PBEsol at r2SCAN's lattice run on diamond cubic Si in Fd-3m, interstitial oxygen paired with zinc at a substitutional site, charge 0, C2v symmetry, local vibrational mode: the only one finished: harmonic frequency calculated in the 64-atom host supercell with one k-point = 741 cm⁻¹
r2SCAN meta-GGA run on beta-Si3N4 in P63/m, interstitial hydrogen paired with a germanium-on-silicon substitution, charge +1, C1 symmetry, local vibrational mode: the highest of 4, mainly a stretch of N-H (remark: rough, as the stretch pulls hard on its neighbours) finished: vibrational frequency in the harmonic approximation = 2484 cm⁻¹, harmonic wavenumber with deuterium substituted for the hydrogen atom of the defect = 1824 cm⁻¹, harmonic wavenumber after ¹⁴N → ¹⁵N isotope substitution at an N site 1.07 Å from the defect H atom = 2478 cm⁻¹
r2SCAN+rVV10 run on (101)-oriented alpha-cristobalite SiO2 with 4.9 Q3 Si-OH surface sites per nm², band of the antisymmetric C-H stretch of CH3 bonded to N (the higher in wavenumber of 2 such; 3 modes per cell) at the reacting site before the step O-Hf(C5H5)(NMe2)2* → O-HfH(C5H5)(NMe2)* + MeN=CH2 (earlier: HfCp(NMe2)3 binds at O-H and loses NMe2 as HNMe2), 1.6 nm² supercell (remark: such values missed their lab check in r2SCAN+rVV10) finished: ω_harm (intensity-weighted mean) = 3099 cm⁻¹, anharmonic wavenumber estimated from a Morse potential = 2966 cm⁻¹, harmonic wavenumber with deuterium substituted for hydrogen = 2292 cm⁻¹